Calculated properties

Task: estimate the PBEsol on HSE06 geometries result for a zirconium–carbon defect pair (Zr(Al)–C(Al)) in corundum (aluminum oxide) (charge -1, spin 1/2, about C1 symmetry, nucleus: Al with 6 O at 1.81 to 2.04 Å, 3.13 Å from the atom with the most spin) (remark: this charge is never the stable one; the isotropic part lacks core polarization).
Answer: isotropic ²⁷Al hyperfine coupling a 22.4 MHz and axial ²⁷Al hyperfine coupling b (A∥ = a + 2b) 1.85 MHz

Task: estimate the PBEsol on HSE06 geometries result for a zirconium–silicon defect pair (Zr(Al)–Si(Al)) in w-aluminum nitride (charge +1, spin 1/2, about C1 symmetry, nucleus: Al with 4 N at 1.86 to 1.89 Å, 3.14 Å from the atom with the most spin) (remark: the isotropic part lacks core polarization).
Answer: isotropic ²⁷Al hyperfine coupling a 19.2 MHz and axial ²⁷Al hyperfine coupling b (A∥ = a + 2b) 1.64 MHz

Q: What does DD-PBE0 on HSE06 geometries give for a titanium–aluminum defect pair (Ti(Hf)–Al(Zr)) in ordered Hf₀.₅Zr₀.₅O₂ (Pc) (polar orthorhombic phase, Hf and Zr in alternate (001) planes, charge 0, spin 1/2, about C1 symmetry, nucleus: Al with 6 O at 1.92 to 1.98 Å, part of the defect, 1.97 Å from the atom with the most spin) (remark: a lower, rearranged state exists; the isotropic part lacks core polarization)?
A: The isotropic ²⁷Al hyperfine coupling a is -22.9 MHz and the axial ²⁷Al hyperfine coupling b (A∥ = a + 2b) is 0.94 MHz.

Q: What does HSE give for Al on Si's site next to La on Hf's site in HfSiO4 (I41/amd) (charge -1, spin 1/2, about C1 symmetry, nucleus: Al with 4 O at 1.69 to 1.75 Å, part of the defect, 1.75 Å from the atom with the most spin) (remark: the isotropic part lacks core polarization)?
A: The isotropic ²⁷Al hyperfine coupling a is -26.3 MHz and the axial ²⁷Al hyperfine coupling b (A∥ = a + 2b) is 1.18 MHz.

Q: What does PBEsol on HSE06 geometries give for a nitrogen–aluminum defect pair (N(C)–Al(C)) in cubic diamond (carbon) (charge -1, spin 1/2, about Cs symmetry, nucleus: Al with 1 N at 1.71 Å and 3 C at 1.78 to 1.80 Å, part of the defect, 2.64 Å from the atom with the most spin) (remark: the isotropic part lacks core polarization)?
A: The isotropic ²⁷Al hyperfine coupling a is -0.38 MHz and the axial ²⁷Al hyperfine coupling b (A∥ = a + 2b) is 0.80 MHz.